Computed values

Calculations on an antiparallel bilayer of HfS2 sliding from AbC AcB to AbC BaC stacking (under a vertical pressure of 4 GPa, sites lettered from the bottom, anions in capitals) with optB86b-vdW (remark: not checked against measurements) yield a maximum interfacial shear stress between the sliding layers of 701 MPa.
With r2SCAN+rVV10, we obtain for a two-layer WSSe stack with atomic planes Se, W, S, S, W, Se from bottom to top, under interlayer sliding from AbA BcB into AbA CaC stacking (P = 2 GPa along the layer normal, ABC notation starting at the bottom, uppercase for anion sites) (remark: not checked against measurements) a maximum interfacial shear stress between the sliding layers of 784 MPa, a C11 component of the monolayer's 2D stiffness tensor of 145.4 N/m and a C12 component of the monolayer's 2D stiffness tensor of 30.0 N/m.
With optB86b-vdW, we obtain for an antiparallel bilayer of WSi2N4 on MoSi2N4 sliding from AbBcBbA BaAcAaB to AbBcBbA CbBaBbC stacking (stacking listed bottom to top, anions in uppercase, layers strained to a common in-plane lattice constant) (remark: not checked against measurements) a peak interlayer shear stress (out of AbBcBbA BaAcAaB stacking) of 1110 MPa.
Calculations on bilayer WS2 (0° twist, sliding from AbA BcB to AbA CaC) (stacking listed bottom to top, anions in uppercase) with optB86b-vdW (remark: not checked against measurements) yield a maximum interfacial shear stress between the sliding layers of 463 MPa.
With LDA, we obtain for a bilayer of GaSe-type Ga2SSe (Se-Ga-Ga-S from the bottom) on SnS2 sliding from AbC AbbA to AbC BccB stacking (sites lettered from the bottom, anions in capitals, strained to a common lattice) (remark: not checked against measurements) a peak interlayer shear stress (out of AbC AbbA stacking) of 376 MPa.